Computed values

VMoNi14 (Imm2) by DFT-HSE06 => cell volume per atom 10.8 A^3/atom
ZrTeS4 (C2/m), ultrathin sheet, layer count 5 by MS-B86bl => calculated direct gap E_g,dir 1.212 eV
Sr2SiO4 (Fddd) by DFT-PBEsol => G_Hill 30.78 GPa, E_VRH 83.01 GPa, Poisson's ratio (Hill) 0.349, polycrystalline longitudinal elastic wave velocity v_l 5.596 km s⁻¹, aggregate shear-wave velocity V_S 2.698 km s⁻¹, Debye temperature derived from elastic moduli 366.1 K
Ti6Ir5 (Cmmm), neutral point defect Ir_i, 33-atom supercell, Ir-rich conditions by MACE-MPA-0 (machine-learned potential) (remark: doubtful) => defect formation enthalpy ΔH_f -1.57 eV
1T-SnSe2 by rVV10 (remark: doubtful: it relaxed to a cell whose proportions differ from the given one's by over 8%) => calculated gap between the highest occupied and lowest unoccupied levels 0.139 eV
Nb3WAl2C2 (P3m1), Si substituting for C (next to 6 Nb), 1 in 8 by r2SCAN+SOC => electronic density of states near the Fermi level (within about 0.4 eV) 0.374 states/eV per atom
Si (Ia-3), Pb substituting for Si, 1 in 64 by PET-OMat-S (machine-learned potential) => substitution energy E_sub 1.32 eV
La7LuSi8O28 (P1) by DFT-r2SCAN => E_form -3.42 eV/atom
RuCo2CuAl4 (R-3m), neutral point defect V_Al (next to 4 Co, 3 Cu and 1 Ru), 32-atom host supercell by DFT-PBEsol => electronic density of states near the Fermi level (within about 0.4 eV) 0.534 states/eV per atom
ordered In0.5Ga0.5P (Pmc21) by GW (G0W0@r2SCAN) => calculated direct gap E_g,dir 1.910 eV [measured: In0.5Ga0.5P (alloy, F-43m): band gap = 1.9 eV (298 K, direct, random alloy (disordered Ga/In))]
Nb2Cr (I4/mmm), neutral point defect B_i, 27-atom host supercell by DFT-r2SCAN => electronic density of states near the Fermi level (within about 0.4 eV) 0.919 states/eV per atom
Zr3GeSi (C2/m), neutral point defect V_Zr (next to 2 Ge and 4 Si), 30-atom host supercell by rev-vdW-DF2 => electronic density of states near the Fermi level (within about 0.4 eV) 0.728 states/eV per atom
Ba2NH (R3m), neutral point defect V_Ba (site 1 of 2), 28-atom host supercell by DFT-r2SCAN => calculated largest eigenvalue gap in the neighborhood of the Fermi level 1.345 eV, calculated gap between the highest occupied and lowest unoccupied levels 0.392 eV
NbSn2PtSe8 (P2/m) by rev-vdW-DF2 => E_form -0.41 eV/atom
Ti2RuB2(100) surface (P4/mbm), 11.6-Å-thick slab by DFT (LDA) => WF 4.07 eV
Ta3NbMoS10 (Cm), Cl substituting for S (site 7 of 10), 1 in 30 by r2SCAN+SOC (remark: doubtful: the average over energy may be far from the value at the Fermi level itself, and can even change the other way) => electronic density of states near the Fermi level (within about 0.4 eV) 0.489 states/eV per atom